{"compound": "V_O defect in the interface region of a-Al2O3 on a-InGaZn4O7", "system": "6.7 Å into the amorphous InGaZn4O7 from interface 2, total charge 0, reaction: the O vacancy + H2 → 2 H on its cations", "method": "RPBE", "remark": "one path at one site in one model; not checked against measurements", "ΔEIS vs. neutral site + H2(g) [eV]": 1.20, "ETS relative to neutral site + H2(g) [eV]": 1.95}